DFT results

Crystal, Space group, Functional, Result
CaRu2C2 (calcium ruthenium carbide), "Fddd, #70", r²SCAN, Ca 3d partial density of states at the Fermi level per eV per Ca atom 0.11; Ru 4d partial density of states at the Fermi level per eV per Ru atom 0.23; C 2p partial density of states at the Fermi level per eV per C atom 0.083
Zr2CuAl5 intermetallic, "Pbam, #55", r²SCAN, Zr 4d partial density of states at the Fermi level per eV per Zr atom 0.54; Cu 3d partial density of states at the Fermi level per eV per Cu atom 0.082; Al 3p partial density of states at the Fermi level per eV per Al atom 0.13
BaRuGa3 intermetallic, "Pm-3m, #221", r²SCAN, Ba 5d partial density of states at the Fermi level per eV per Ba atom 1.09; Ru 4d partial density of states at the Fermi level per eV per Ru atom 0.84; Ga 4s partial density of states at the Fermi level per eV per Ga atom 0.004; Ga 4p partial density of states at the Fermi level per eV per Ga atom 0.26
CaRuSi3 (calcium ruthenium silicide), "I4mm, #107", r²SCAN, Ca 3d partial density of states at the Fermi level per eV per Ca atom 0.26; Ru 4d partial density of states at the Fermi level per eV per Ru atom 0.58; Si 3p partial density of states at the Fermi level per eV per Si atom 0.24